We ran r2SCAN+rVV10 on ZnEt2 adsorbed on bare zinc-blende ZnS(110) (coverage 0.82 per nm², intact) and found that its deformation energy of the surface is 0.36 eV, its deformation energy of the adsorbate is 0.56 eV, its interaction energy of the deformed adsorbate and surface is -2.01 eV and its nonlocal dispersion term of the adsorption energy is -0.47 eV.

We ran r2SCAN+rVV10 on hexafluorobutadiene adsorbed on bare GaAs(110) (coverage 0.74 per nm², intact) and found that its deformation energy of the surface is 1.11 eV, its deformation energy of the adsorbate is 4.10 eV, its interaction energy of the deformed adsorbate and surface is -6.35 eV and its nonlocal dispersion term of the adsorption energy is -0.42 eV.

We ran r2SCAN+rVV10 on acetylacetone (enol) adsorbed on hydroxylated tetragonal SrTiO3(001), SrO-ended, with 3.3 OH that bridge two Sr and 3.3 lattice OH per nm² (coverage 0.83 per nm², intact) (remark: the real surface's reconstruction is left out; the surface is metastable, as it has a lower form; at best metastable, as a reacted form is lower in r2SCAN+rVV10; a bond of the surface opens) and found that its deformation energy of the surface is 1.99 eV, its deformation energy of the adsorbate is 2.30 eV, its interaction energy of the deformed adsorbate and surface is -5.63 eV and its nonlocal dispersion term of the adsorption energy is -0.46 eV.